Computed values

MS2 run on rock-salt SrS(110) surface (space group Fm3̄m, No. 225), 8.4 Å slab (remark: doubtful: it includes the strain energy of another functional's geometry) finished: specific surface energy = 0.9 J m-2
rigid-ion Morse (force field) run on SrCaTi2O6 (space group I-42m), (100) surface, 10.8 Å film finished: specific surface energy = 1.6 J m-2